K4ZnSeS2 (P-1, no. 2), (1-11) surface plane
functional: r²SCAN
surface energy: 0.24 J/m2

Gd2HfO5 (gadolinium hafnium oxide) (Cmcm, no. 63)
functional: Boltzmann equation in the hybrid HSE06
share of the lattice thermal conductivity that is tunnelling between modes at 300 K by the Boltzmann equation in HSE06: 3.48 %
mean width of the phonons, as a share of their frequency, at 300 K by the Boltzmann equation in HSE06: 1.83 %

BaCo2Sb2O8 (R-3, no. 148)
functional: r2SCAN+U
density: 5.57 g/cm³
energy above competing phases: 190 meV/atom

Cu2Pd3O8 (copper palladium oxide) (C2/m, no. 12)
functional: r2SCAN+U
shear modulus: 57 GPa
Young's modulus: 150 GPa

intermetallic Ag2Al (Cmcm, no. 63)
functional: r2SCAN, from the optical spectrum
plasma energy of the free electrons: 7.60 eV

MgZr2N3 (C2/c)
functional: r²SCAN
contrast of the reflectance between polarisations at 555 nm: 16 points

MgAu2SiTe4 (I-42m, no. 121)
functional: HSE06
theoretical least direct gap: 0.71 eV

Nb2MoTcB6 (Amm2)
functional: r²SCAN
formation energy: -0.64 eV/atom

Zn(OH)2·H2O (P1, no. 1), (010) surface plane
functional: r²SCAN
surface energy: 0.32 J/m2

Cs2WOF6 (Cc, no. 9)
functional: HSE06
formation energy: -2.84 eV/atom

Cd2Sn2AsP3 (C2, no. 5)
functional: r2SCAN+rVV10
volume: 25.9 Å³/atom

MoTe2 (molybdenum telluride) (R3m, no. 160)
functional: r2SCAN, on the structure from HSE06+D3
electronic permittivity in r2SCAN: 17.35
experiment: MoTe2 (2H, P63/mmc): electronic permittivity = 8.4 (along c, 77 K, derived from reflectance at 1.6 um, liquid-nitrogen temperature)

CaGa2Si2As2 (R-3m, no. 166)
functional: r2SCAN+rVV10
density: 4.19 g/cm³
energy above competing phases: 9 meV/atom
cohesive energy: 3.98 eV/atom

NbO2 (I4/mmm)
functional: r2SCAN+rVV10
highest plasma frequency: 2.00 eV
ratio of the highest to the middle plasma frequency: 1.6

BaMgSc2Al2Si2O12 (C2, no. 5)
functional: r²SCAN
formation energy: -3.38 eV/atom

Cs4MgBi2 (P21/c), (10-1) surface
functional: r²SCAN
surface energy: 0.21 J/m2

DyAlB4 (dysprosium aluminum boride) (Pbam, no. 55)
functional: r²SCAN
density: 6.34 g/cm³
energy above competing phases: 9 meV/atom
states at Fermi level: 0.11 per eV per atom

intermetallic GdFeNi2 (R-3m, no. 166)
functional: r²SCAN
shear modulus: 63 GPa
Young's modulus: 162 GPa

trigonal HfMo2O8 (P-31c, no. 163)
functional: AMSET (on r2SCAN's bands)
mobility of electrons in the photodiode: 19.6 cm²/(V s)
mobility of holes in the photodiode: 1.9 cm²/(V s)

NbBO4 (I41/amd), temperature: 300
functional: HSE06
lattice thermal conductivity in its best direction at 300 K by the Boltzmann equation in HSE06: 49.69 W/(m K)
mean lattice thermal conductivity with one isotope of each element at 300 K by the Boltzmann equation in HSE06: 40.79 W/(m K)
share of the heat-carrying phonons' scattering that is by four-phonon collisions at 300 K by the Boltzmann equation in HSE06: 2.3 %
free path beyond which half of the heat is carried at 300 K by the Boltzmann equation in HSE06: 110.6 nm
lattice thermal conductivity along a at 300 K by the Boltzmann equation in HSE06: 36.06 W/(m K)
lattice thermal conductivity along b at 300 K by the Boltzmann equation in HSE06: 36.06 W/(m K)

Y2NiIr (Fm-3m), (331) surface, no spin
functional: r²SCAN
work function: 3.14 eV

intermetallic Nb2Zn3Al3 (Pmmm, no. 47)
functional: GGA-PBEsol
volume: 15.0 Å³/atom

MgNbO3 (R3c)
functional: r²SCAN
largest atomic moment: 0.50 μB
magnetisation: 0.21 T
size of the spin polarisation at Fermi level: 100 %
lead of parallel spins over the best other order: 47 meV per magnetic atom

LiCuSi (lithium copper silicide) (P63/mmc, no. 194)
functional: r2SCAN, from the Fermi surface
mean plasma frequency: 6.75 eV

BAsO3 (Pna21, no. 33)
functional: r²SCAN
static dielectric constant: 4.4

HfSi2O3N2 (Cm)
functional: HSE06
theoretical least direct gap: 5.55 eV
theoretical band gap with spin-orbit coupling: 5.47 eV

ordered PtHg0.2Zn0.8 (P4/mmm, no. 123)
functional: r²SCAN
formation energy: -0.51 eV/atom

BeSiP2 (Pna21, no. 33)
functional: r²SCAN
bulk modulus: 99 GPa

Ca2Mo2C3 (C2/m), spin-orbit: if heavy
functional: r²SCAN
logarithmic mean energy of the phonons that couple in r2SCAN, with any correction for spin-orbit coupling: 30.7 meV
London penetration depth without defects in r2SCAN, with any correction for spin-orbit coupling: 73 nm
coherence length without defects in r2SCAN, with any correction for spin-orbit coupling: 486 nm
product of λ and the phonons' mean square energy in r2SCAN, with any correction for spin-orbit coupling: 818 meV²

ZnBe4Te5 (zinc beryllium telluride) (I-4, no. 82)
functional: r²SCAN
theoretical band gap: 2.45 eV

ZnAl2Te4 (zinc aluminum telluride) (I-42m, no. 121), (114) surface plane
functional: r²SCAN
surface energy: 0.41 J/m2

CuAu2TaTe4 (P-42c)
functional: Boltzmann equation in r2SCAN
share of the lattice thermal conductivity that is tunnelling between modes at 300 K by the Boltzmann equation in r2SCAN: 2.46 %
ratio of the best direction's lattice thermal conductivity to the worst's at 300 K by the Boltzmann equation in r2SCAN: 1.06
lattice thermal conductivity in its worst direction at 300 K by the Boltzmann equation in r2SCAN: 1.86 W/(m K)
mean width of the phonons, as a share of their frequency, at 300 K by the Boltzmann equation in r2SCAN: 2.88 %
mean lattice thermal conductivity at 300 K by the Boltzmann equation in r2SCAN: 1.93 W/(m K)